DFT results

At the HSE06@PBE level, the (001) surface of rutile ZnF2 [P42/mnm] (6.3 Å film) shows an IP of 10.31 eV.
According to r2SCAN, C₂SiTi (112̄0) [No. 156] (6.5 Å thick film) has an IP of 4.38 eV.
At the PBE+D3 level, a sheet of Sb2Se2Te [R3m] (1 layer) (remark: doubtful) shows an IP of 4.92 eV.
At the TPSS level, CdHgTe₂ (100) [No. 31] (4.6 Å thick film) shows an IP of 5.35 eV.
At the LDA level, Ge₂N₄Si (010) [No. 11] (6.0 Å thick film) shows an IP of 6.49 eV.
At the PBEsol level, a (0001) film of Si3N4 (about 7 Å thick) shows an IP of 5.82 eV.
According to MS2, the (010) surface of HfSiO4 [Cmmm] (16.3 Å film) has an IP of 7.22 eV.
According to RPBE, AlN (110) [No. 216] (7.7 Å thick film) has an IP of 5.32 eV. In experiments on AlN (P63mc), the ionisation energy is 9.5 eV (air-exposed epitaxial film, unchanged after sputter and anneal, synchrotron ARUPS).
At the PBE level, BrCaPSr (110) [No. 123] (6.1 Å thick film) shows an IP of 3.60 eV.
According to PBE, CdTe₂Zn (112̄0) [No. 156] (6.8 Å thick film) has an IP of 5.48 eV.
At the HSE06@PBE level, rutile GeO₂ (100) (11.1 Å thick film) shows an IP of 9.81 eV.
At the optB86b-vdW level, a sheet of Bi2OS2 [P4/nmm] (2 layers) shows an IP of 5.18 eV.